First-principles data

- amorphous SiO2 with 4.1 OH per nm², etch step (*O)SiF3 + HF(g) → *OH + SiF4(g) (HF breaking the last Si-O back bond; once the site has reacted with 2 HF), at a site where one Si atom starts bonded to F at 1.56, F at 1.57, F at 1.57, O at 1.60 Å, 1.45 nm² cell: RPBE//r2SCAN+rVV10 (remark: r2SCAN+rVV10 missed its lab check on barriers; a lower path may exist; one patch of a glass that a learned potential made; one site of one small amorphous model; the surface is metastable, as it has a lower form) activation barrier (from the adsorbed state) 1.36 eV
- V_O defect in amorphous In-Sn-Zn oxide, In/Sn/Zn = 3/1/2: DD-PBE0 (remark: a learned potential made the glass; not checked against measurements; some of its traps are shallow in r2SCAN, and may ionise in a larger cell; leaves out sites that trap nothing; at some sites another trap is over 1 eV lower) standard deviation over sites of the transition level (+2/0) 0.25 eV, standard deviation over sites of the transition level (+2/0, after any downhill hop at each charge) 0.28 eV, standard deviation over sites of the transition level (+2/0, with both charges kept at one site) 0.24 eV
- Si(110) slab with H atoms on the remaining surface sites, band of the twist of GeH2 bonded to Ge and Si (one mode per cell) at the reacting site after the step Ge2H6(g) → Ge2H5* + H* (at two bonded surface atoms (bare Si and bare Si)), 1.3 nm² per periodic cell: rev-vdW-DF2 (remark: the product may have lower forms) harmonic wavenumber 619 cm-1
- a-In–Ga–Zn–O with cation ratio In:Ga:Zn = 1:4:1, O atom (bonded to 2 Ga and 1 Zn; to 3 Ga and 1 Zn without the defect; 2.68 Å from the defect) at an O vacancy (charge 0; the missing O was bonded to 1 In, 1 Ga and 1 Zn; nearest metals In at 2.3 Å, Zn at 2.3 Å, Ga at 2.6 Å, Ga at 2.6 Å and Zn at 3.2 Å): r²SCAN (remark: not checked against measurements; a learned potential made the glass; it may ionize in a larger cell; includes a lasting rearrangement of the glass; with the core hole its sign may differ) initial-state O 1s binding-energy shift (relative to its element's mean in the defect-free film) -0.05 eV, initial-state O 1s binding-energy shift (relative to the same atom without the defect) 0.11 eV
- RhH(PF3)4(a) → RhH(PF3)3(a) + PF3(a) on Rh(111) precovered with 5.7 × 10¹⁴ CO/cm², slab cell with a surface area of 1.57 nm²: harmonic transition-state theory on optB88-vdW//rev-vdW-DF2 (remark: the same calculation in rev-vdW-DF2 missed its lab check on clean surfaces' barriers; any barrier to entering the layer is left out; may be too fast, as any rise to the separated fragments isn't counted) log10 of the reaction probability per collision from the gas (300 °C, if the layer doesn't block it) 0.0
- amorphous GeSe2, reaction Ge-Se + H2S → Ge-SH + H-Se of one molecule with one Ge-Se bond, at one 2.4 Å bond picked for a low transition state, with the attacked Ge bonded to 4 Se, and the leaving Se to 2 Ge at an angle of 81° to the bond: PBE0-D3(BJ) on r2SCAN+rVV10 geometries (remark: a learned potential made the glass) calculated gap of the cell at Γ (before the molecule comes) 2.25 eV, calculated gap of the cell at Γ (with the molecule beside it, before it reacts) 2.25 eV, calculated gap of the cell at Γ (at the transition state) 2.25 eV, calculated gap of the cell at Γ (in the product) 2.29 eV
- 2H-MoS2 (P63/mmc) with Nb on 3.12% of the Mo sites (5.8×10²⁰ cm⁻³), bulk layered crystal, periodic array of neutral dopants, at the undoped r2SCAN+rVV10 lattice, no spin-orbit coupling: r2SCAN on r2SCAN+rVV10 geometries (remark: the same calculation in HSE06 missed its lab check) optical effective mass (undoped host with as many holes in rigid bands) 0.845 m_e, unscreened plasma energy (undoped host with as many holes in rigid bands) 0.970 eV
- a-In–Ga–Zn–O with cation ratio In:Ga:Zn = 5:1:6, O atom (bonded to 1 In, 1 Ga and 1 Zn; 2.97 Å from the defect) at an O vacancy with one H 2.1 Å away (charge -1; as H on metal; the missing O was bonded to 2 In and 2 Zn; the metals nearest to the vacant site are In at 1.4 Å, Zn at 2.2 Å, Zn at 2.6 Å, Zn at 2.7 Å and In at 2.7 Å): HSE06 on r2SCAN geometries (remark: such values missed their lab check; a learned potential made the glass; the structure isn't a minimum in HSE06; it may ionize in a larger cell; metals trap two of the electrons, and in HSE06 such forms are almost never as stable as charge +1) quadrupole coupling C_Q of ¹⁷O 3.96 MHz
- HfC (hafnium monocarbide) [No. 225], Al diffusion via vacancies, substitutional on the Hf site, paired with V_Hf: PBEsol on r2SCAN geometries (remark: not checked against measurements; a lower path may be missing; activation energies built on it missed their lab check) migration barrier (in all three dimensions) 5.02 eV, top of the highest hop in which the guest moves (above the lowest guest-vacancy pair) 3.49 eV
- Al-doped antipolar orthorhombic Pbca HfO2 with 12.5% Al on the cation sites and 3.12% charge-compensating O vacancies on the O sites, Hf28Al4O62 SQS supercell, one configuration, matched to the polar phase's (001) plane at 0% biaxial strain, own lowest-energy orientation: PBEsol (remark: not checked against measurements; a more distorted form of the stress-free polar phase is lower) energy relative to the polar Pca21 film 4.8 meV per formula unit
- am-Al2O3 with a surface OH concentration of 7.2 per nm², O atom (bonded to C and Hf, and to Al of the surface) of intact adsorbed Hf(MeCp)2Me(OMe), adsorbate coverage of 0.45 per nm²: r2SCAN+rVV10 (remark: one small patch, and a learned potential made the glass; the surface is metastable, as it has a lower form; a bond of the surface opens) bond length O-C 1.41 Å, bond length O-Hf 2.22 Å, bond length O-Al (to the surface) 1.87 Å, height above the adsorbate-free surface's top heavy atom 0.7 Å
- InGaZnO4 (amorphous), O atom (bonded to 2 In and 2 Ga; 2.78 Å from the defect) at an O vacancy (charge +2; the missing O was bonded to 2 In and 2 Ga; nearest metals In at 2.2 Å, Ga at 2.3 Å, Ga at 2.4 Å, In at 2.7 Å and Ga at 3.3 Å): r²SCAN (remark: not checked against measurements; a learned potential made the glass; without the cell's charged background, about 0.2 eV higher per unit of positive charge; with the core hole its sign may differ) initial-state O 1s binding-energy shift (relative to its element's mean in the defect-free film) 0.36 eV, initial-state O 1s binding-energy shift (relative to the same atom without the defect) 0.35 eV
- a Si vacancy near the interface of SiO2 on Si(111), 8.0 Å into the Si from interface 1, at a site bonded to 4 Si: HSE06 (remark: one site in one model) net spin moment (charge state -2) 0.00 μB, shortest distance across the vacancy, Si-Si (charge state -2) 2.53 Å
- Zn2SnO4 (P4122) with Al on 12.5% of the Zn sites (3.1×10²¹ cm⁻³), periodic array of neutral dopants, site beside 6 O, at the undoped r2SCAN lattice, no spin-orbit coupling: TASK on r2SCAN geometries (remark: not checked against measurements) Fermi level above the conduction band edge (undoped host with as many electrons in rigid bands) 1.801 eV, density of states at the Fermi level (undoped host with as many electrons in rigid bands) 3.8e+21 per eV per cm³
- amorphous In-Ga oxide (In:Ga = 2:1), In atom (bonded to 5 O; to 6 O without the defect; 2.64 Å from the defect) at an O vacancy (charge 0; the missing O was bonded to 2 In and 1 Ga; nearest metals Ga at 1.6 Å, In at 1.9 Å, In at 2.6 Å, Ga at 3.1 Å and In at 3.6 Å): r²SCAN (remark: not checked against measurements; a learned potential made the glass; with the core hole its sign may differ) initial-state In 1s binding-energy shift (relative to its element's mean in the defect-free film) -0.01 eV, initial-state In 1s binding-energy shift (relative to the same atom without the defect) 0.17 eV
- β-gallia [No. 12], complex of a Ga vacancy and Mg incorporated on the Ga sublattice, 4-fold O-coordinated Ga site (mean distance 1.84 Å) and 4-fold O-coordinated Ga site (mean distance 1.84 Å), total magnetic moment 2 μB for q = +2 and 1 μB for q = +1: HISS (remark: the same atoms are lower as another defect; the host also self-traps holes; such values missed their lab check) vertical photoionization energy (hole release from charge +2) 2.78 eV
- Si0.5Ge0.5(100), with OH on each dimer's Si and H on its Ge, on alternate sides of the row, etch step (*Ge)2(*GeH)Si(OH) + HF(g) → (*Ge)(*GeH)SiF(OH) + *GeH (HF breaking the Si-Ge back bond), at the Si that starts bonded to O at 1.66, Ge at 2.38, Ge at 2.39 and Ge at 2.46 Å, whose 2.38 Å bond breaks, 1.22 nm² cell: r2SCAN+rVV10 (remark: not checked against measurements; one random arrangement of the alloy) adsorption energy before reaction (negative if bound) -0.70 eV, reaction energy (from the separated reactants to the product) -0.74 eV, reaction energy (from the separated reactants to the product, at the best site found) -0.90 eV
- amorphous InGaZnO4 capped with amorphous SiO2, O atom (bonded to 2 Si at 1.79 to 1.91 Å and 1 In at 2.19 Å; 2.4 Å from the defect's centre; 0.4 Å into the amorphous SiO2 from the interface) at interstitial O (charge -2; 1.6 Å into the amorphous SiO2 from the interface) in a stack: HSE06 ΔSCF (remark: atoms' shifts narrowly missed their lab check; one small model of the interface; includes a wider rearrangement of the stack; atoms move off their sites; includes this model's interface dipole) core-level O 1s binding-energy shift (relative to the mean line inside the amorphous InGaZnO4 without the defect) -0.91 eV
- extra Co atom in OSG (SiCOH) in which one quarter of the bridges are CH2, charge state 0, averaged over the lowest-energy site in each cell: r²SCAN (remark: this method missed its lab check; the glass is a bond-switching model) distance from Co to its nearest atom 1.57 Å
- the reaction Al(C2H5)(EtCp)* → Al(C2H5)* + (EtCp)* on Al-terminated Ni2Al3(10-11): r2SCAN+rVV10//rev-vdW-DF2 (remark: this method puts whole depositions too far uphill; an adsorbate's ring lies on the surface, and has nearly left its metal) reaction energy (each species adsorbed separately) -0.65 eV
- alpha-titanium, Pt–vacancy pair, most stable configuration on the diffusion path: RPBE local moment on the solute 0.0 μB, change in the total moment from the defect 0.0 μB
- SiH3CH3* → SiH2CH3* + H* on the Ni-terminated (100) surface of δ-Ni2Si (b < a < c setting) with 7.6 CH3/nm² preadsorbed, slab cell with a surface area of 1.05 nm²: harmonic transition-state theory on rev-vdW-DF2 (remark: this method missed its lab check on clean surfaces' barriers; the layer rearranges into a higher form than its reference, and a lower one may exist; the search may have missed a lower arrangement of the layer; getting through the layer probably has a higher barrier) log10 of the forward rate constant in s⁻¹ (200 °C) 5.2, log10 of the forward rate constant in s⁻¹ (300 °C) 6.0, log10 of the forward rate constant in s⁻¹ (400 °C) 6.6, log10 of the reaction probability per collision from the gas (300 °C, if the layer doesn't block it) -6.9
- wurtzite GaN [P63mc], As on N's site next to Mg on Ga's site, charge 0, spin 1/2, about C3v symmetry: PBEsol on HSE06 geometries net spin on all the As atoms 0.43 electrons, net spin on all the Ga atoms 0.08 electrons, net spin on all the Mg atoms 0.05 electrons, net spin on all the N atoms 0.45 electrons
- CH2OH adsorbed on Ir(211) precovered with 1.6 (Cp) per nm², 1.82 nm² cell: rev-vdW-DF2 (remark: this method missed its lab check on clean surfaces) formation energy (against CH4(g), H2O(g) and H2(g)) 0.39 eV